First-principles data

compound & space group & functional & result \\
\hline
monoclinic Ag3 In2 Sc1 Se6 & C2/m & PET-OMat-S (machine-learned potential) & Voigt–Reuss–Hill shear modulus 9.60 GPa; Young's modulus (Voigt–Reuss–Hill average) 26.82 GPa; maximum zone-centre vibrational frequency of the computational cell 251.1 cm-1; mixing energy relative to AgScSe2 and AgInSe2 in the R-3m structure 13.62 meV atom⁻¹; νH 0.397; polycrystalline longitudinal elastic wave velocity vl 3.274 km s⁻¹ \\
cubic As1 Nb1 Ru1 & F-43m & PET-OMat-S+D3(BJ) (machine-learned potential) & Voigt–Reuss–Hill shear modulus 64.40 GPa; Young's modulus (Voigt–Reuss–Hill average) 173.2 GPa; elastic constant C11 255.4 GPa; elastic constant C12 151.1 GPa; elastic constant C44 74.15 GPa; νH 0.345 \\